Calculated properties

| compound | system | method | remark | result |
|---|---|---|---|---|
| Nb substituting for Ti at the interface between C49-TiSi2(010) and Si0.5Ge0.5(001) | sheet concentration of 1.62×10¹⁴ atoms/cm² | HSE06 | an idealized interface; the same calculation in r2SCAN failed its lab check | ΔE(X_Ti, layer 2 of C49-TiSi2), referenced to the main interface site 0.00 eV; site energy of the impurity at a bulk Ti lattice site in C49-TiSi2 with respect to the main interface site 0.31 eV |
| Zr in place of Ti at the interface of Ti5Si3(10-11) on Si(001) | 1.69×10¹⁴ per cm² | HSE06 | an idealized interface; the same calculation in r2SCAN failed its lab check | change in n-type Schottky barrier height (doped − undoped) -0.07 eV |
| MgAg(110) (Pm-3m) covered by NbAu2(10-11) (P6/mmm) | - | r²SCAN+rVV10 | - | work of interfacial separation 2.79 J/m^2; shortest interatomic distance across the interface 2.60 angstrom; work function of the film minus that of the substrate 0.59 eV |
| In0.5625Al0.4375As0.375P0.625/CdS0.5Se0.5 on InP(110) | - | HSE06 with spin–orbit coupling | - | valence-band offset (first layer minus the second layer) 0.585 eV; computed band gap of the first layer 1.631 eV; computed band gap of the second layer 1.670 eV |
| InGaAs2(100) (P-4m2) [zincblende (110)] deposited on CuI(110) (F-43m) | - | r²SCAN+rVV10 with dielectric-dependent hybrid r²SCAN band edges | not checked against measurements | valence-band offset (film minus the substrate) 0.47 eV; conduction-band offset (film minus the substrate) -1.87 eV |
| CaGe2O5(10-1) (P-1) covered by Co2Si(100) (Pnma) | - | r²SCAN+rVV10 | this method failed a lab check: work of separation | work of interfacial separation 2.29 J/m^2 |
| amorphous SiO2/largely crystalline HfO2 with an oxide layer of 75% Zr and 25% La | - | r²SCAN with HSE06's opening | a learned potential made the glass | computed band gap of the slab 5.075 eV |
| InAs with an a-Ta2O5 overlayer | - | r²SCAN with hybrid band edges | a learned potential made the glass; this method failed its lab check | CBO (insulator minus the semiconductor) 2.494 eV; VBO (barrier for holes from the semiconductor into the insulator) 2.949 eV |
| AlGaP (43.75% Al)–AlAsP (50% P) heterointerface (substrate: AlAs0.5P0.5(001)) | - | HSE06 with spin–orbit coupling | - | conduction-band offset (second layer minus the first layer) -0.071 eV; valence-band offset (first layer minus the second layer) 0.145 eV; computed band gap of the first layer 1.986 eV; computed band gap of the second layer 2.060 eV |
| VB(111) (Cmcm) covered by ZrSiSe(001) (P4/nmm) | - | r²SCAN+rVV10 | - | work of interfacial separation 1.23 J/m^2; shortest interatomic distance across the interface 2.08 angstrom; work function of the film minus that of the substrate 0.22 eV |
| largely disordered MoTl on top of a-HfO2, with 4.5 O/nm² at the interface | - | r2SCAN | a learned potential made the glass | vacuum WF of the gate electrode with the dielectric removed 4.435 eV |
| Ca3WO6(001) (P2_1/c) covered by Ti8C5(0001) (R-3m) | - | r²SCAN+rVV10 | this method failed a lab check: work of separation | work of interfacial separation 3.08 J/m^2 |
| SiGe(100) covered by Ti2Ga | - | r²SCAN with HSE06 band edges | this method failed its lab check | Schottky barrier Φn 0.42 eV; Schottky barrier Φp 0.61 eV |
| crystalline IrRe on top of a-ZrO2, with 7 O/nm² at the interface | - | r²SCAN with HSE06 band edges | a learned potential made the glass; doubtful | Schottky barrier Φp 2.545 eV |
| GaAs(100) covered by VRh3 | - | r2SCAN | - | interfacial energy σ 0.56 J/m^2 |
| α-Ga2O3(11-20) covered by TiC | - | r²SCAN with HSE06 band edges | this method failed its lab check | Schottky barrier Φn -0.19 eV; Schottky barrier Φp 4.82 eV |